LaOH [P4/nmm, #129], As_O defect, sublattice concentration 1/8 by DFT-PBE → cell parameter along the c axis 5.812 angstrom, mean distance between the dopant and its 4 nearest neighbours 2.799 angstrom, relative change in mean atomic volume 8.019 %
chalcopyrite ZnGeAs2 [I-42d, #122], Cu_Zn defect, x_Cu = 25% by DFT (r2SCAN) (remark: doubtful) → cell parameter along the c axis 11.18 angstrom
CuSnO2 [P4mm, #99] by PBE+D3(BJ) (remark: doubtful) → cell parameter along the c axis 4.060 angstrom, average interlayer spacing 4.060 angstrom
CdSnSb2 [I-42d, #122], In_Sn defect, biaxial ε∥ = +0.75% on (001), 12.5% In by DFT-PBEsol (remark: doubtful) → cell parameter along the c axis 12.80 angstrom
InGa3Se3S [P3m1, #156], Hg_Ga defect (next to 1 Ga and 3 Se), x_Hg = 16.7% by PBE+D3(BJ) (remark: doubtful) → cell parameter along the c axis 16.06 angstrom
CuAu-I ordered InGaAs2 [P-4m2], Ge substituting for As, 25% Ge by DFT-PBE (remark: doubtful) → cell parameter along the c axis 6.172 angstrom
InAlS3 [R-3, #148], Cd_In defect, x_Cd = 25% by DFT-PBE (remark: doubtful) → cell parameter along the c axis 17.31 angstrom
RbAu3Se2 [P-3m1, #164], Sb_Se defect, x_Sb = 8.33% by DFT-PBEsol (remark: doubtful) → cell parameter along the c axis 5.460 angstrom
defect chalcopyrite ZnGa2S4 [I-4, #82], Co_Ga defect (site 2 of 2), sublattice concentration 1/10 by DFT-PBEsol (remark: doubtful) → cell parameter along the c axis 10.37 angstrom, mean distance between the dopant and its 4 nearest neighbours 2.208 angstrom
NiHfO3 [R-3] by DFT-PBE (remark: doubtful) → cell parameter along the c axis 13.99 angstrom
InAl3Ga2As6 [P3m1] by DFT-PBEsol (remark: doubtful) → cell parameter along the c axis 20.02 angstrom
SbBN2 [P3m1, #156], S_N defect (site 4 of 4), sublattice concentration 1/16 by rev-vdW-DF2 (remark: doubtful) → cell parameter along the c axis 14.40 angstrom